Computed values

| Crystal | Symmetry | Case | Method | min. optical phonon freq. at Γ (imag. as negative) [cm-1] |
|---|---|---|---|---|
| ordered AlP$_{0.5}$Sb$_{0.5}$ | P3m1, No. 156 | - | PET-OMAD-S+D3(BJ) (machine-learned potential) | 62.38 |
| NaBiZr$_2$O$_6$ | P4/mmm, No. 123 | - | SevenNet-0+D3(BJ) (machine-learned potential) | -174.0 |
| tungsten carbide (WC) | P6$_3$mc, No. 186 | - | GGA-PBEsol | 18.57 |
| wurtzite indium phosphide | P6$_3$mc, No. 186 | -0.8% strain applied along the [1$\bar{1}$00] axis | SevenNet-l3i5 (machine-learned potential) | 69.44 |